Computed values

## cubic Y2O3, fluorine-for-oxygen substitution complexed with a nitrogen-for-oxygen substitution (FO–NO), charge -1, spin 1/2, about C1 symmetry, nucleus: Y with 5 O at 2.23 to 2.36 Å and 1 F at 2.32 Å, with the most spin
DD-PBE0 on HSE06 geometries results
remark: hardly checked against measurements for such a metal; this charge is never the stable one; the orbital term is left out, and may be large; the isotropic part lacks core polarization
A_iso(⁸⁹Y): -34.0 MHz
anisotropic ⁸⁹Y hyperfine parameter b (A∥ = a + 2b): -3.32 MHz